compound, symmetry, theory, volume [Å³/atom]
PdNiCuAg, Cm, EAM (force field), 14.0
K2AgFeF6, Fm-3m, PET-OMat-S (machine-learned potential), 16.5